DFT results

gamma-yttrium pyrosilicate in No. 14, at 600 kelvin
functional: DFT (r2SCAN)
lattice thermal conductivity: 3.1 W/(m K)
isotopically pure lattice thermal conductivity: 3.1 W/(m K)
lattice thermal conductivity in 100 nm grains: 2.5 W/(m K)
lattice thermal diffusivity: 1.1 mm²/s
isochoric heat capacity: 2.84 MJ/(m³ K)
heat capacity weighted anharmonic linewidth percent of frequency: 4.1

monoclinic Ag2Ga2TeSe3 in No. 5, at 300 kelvin
functional: r2SCAN+rVV10
lattice thermal conductivity: 0.65 W/(m K)
isotopically pure lattice thermal conductivity: 0.66 W/(m K)
lattice thermal conductivity in 100 nm grains: 0.58 W/(m K)
lattice thermal diffusivity: 0.42 mm²/s
isochoric heat capacity: 1.54 MJ/(m³ K)
heat capacity weighted anharmonic linewidth percent of frequency: 5.3

MnP2O8 in C2/c
functional: r2SCAN+U and HSE06
strongest infrared line: 1029 cm-1
strongest infrared line's intensity: 2979 km/mol
total infrared intensity: 12637 km/mol
highest polar longitudinal frequency: 1257 cm-1

monoclinic SbAsSe3 in No. 11
functional: HSE06 + SOC
undoped conductivity over relaxation time (300 K): 9.3e-05 ×10¹⁸ per Ω m s
undoped conductivity over relaxation time (600 K): 0.044 ×10¹⁸ per Ω m s
undoped conductivity over relaxation time (900 K): 0.44 ×10¹⁸ per Ω m s

Ge3TeSe2 in P3m1, electrons
functional: r2SCAN + SOC
remark: The undoped crystal's own electrons and holes change the coefficient by 10 μV/K or more up to 10¹⁸ per cm³ at 600 K and up to 10¹⁹ at 900 K, and the second set's often at heavier doping and lower temperature too. Those values hang on the gap, and on giving electrons and holes the same relaxation time. r2SCAN usually makes a gap too narrow. HSE06 gives these bands a gap of 0.55 eV
Seebeck coefficient at 900 K (doping 1e+18 per cm³): -108 μV/K
Seebeck coefficient at 900 K (doping 1e+19 per cm³): -269 μV/K
Seebeck coefficient at 900 K (doping 1e+20 per cm³): -225 μV/K
Seebeck coefficient at 900 K (doping 1e+21 per cm³): -121 μV/K

Sr2RhRuO6 in R-3, at 300 K
functional: DFT (r2SCAN)
frequency below which heat is carried (50%): 114 cm-1
frequency below which heat is carried (90%): 559 cm-1

monoclinic mercury(II) tungstate in No. 15, at 600 kelvin
functional: DFT (r2SCAN)
median speed (heat carriers along the best direction): 1.6 km/s
median lifetime (heat carriers along the best direction): 4.2 ps

gamma-manganese tetraphosphide
functional: DFT (r2SCAN)
hole Frohlich coupling: 0.277
hole polaron binding: 14 meV
hole polaron mass: 1.5 m_e
mean longitudinal polar phonon: 50 meV

CdI2-type magnesium iodide in No. 164
functional: hybrid DFT (HSE06)
electronic permittivity: 3.98
refractive index: 2.00
birefringence: 0.114
reflectance below the gap: 0.110
electronic polarisability: 12.2 Å³ per formula unit

Sr2SnO4 in P42/ncm
functional: DFT (r2SCAN)
remark: without LO-TO splitting
highest zone-center phonon frequency: 762 cm-1

trigonal YCuSeS in No. 156
functional: DFT (r2SCAN)
formation energy: -1.5 eV/atom

tetragonal SrAgSeF in No. 129, holes
functional: r2SCAN + SOC
highest power factor over relaxation time (300 K): 9.4 ×10¹⁰ W/(m K² s)
highest power factor over relaxation time (600 K): 25 ×10¹⁰ W/(m K² s)
highest power factor over relaxation time (900 K): 38 ×10¹⁰ W/(m K² s)